Simulation summary

| crystal | case | theory | C-La separation at the saddle point (bond formed in the reaction) [Å] | Al-F separation at the saddle point (bond formed in the reaction) [Å] | r(Al-C) at the TS, bond broken [Å] | F-La interatomic distance at the saddle point, shorter of two bonds the reaction breaks [Å] | F-La distance at the transition state, a bond that the reaction breaks, longer of two [Å] | lower bound on the magnitude of the transition-state imaginary frequency [cm^-1] |
|---|---|---|---|---|---|---|---|---|
| (0001)-oriented LaF3 surface | ligand transfer F* + Al(CH3)3 → CH3* + AlF(CH3)2, which hands CH3 to a top La atom (originally bonded to 9 F; already with 1 CH3 in place of as many F), 1.33 nm² slab cell | r2SCAN+rVV10 | 2.65 | 1.77 | 2.77 | 2.53 | 2.57 | 188 |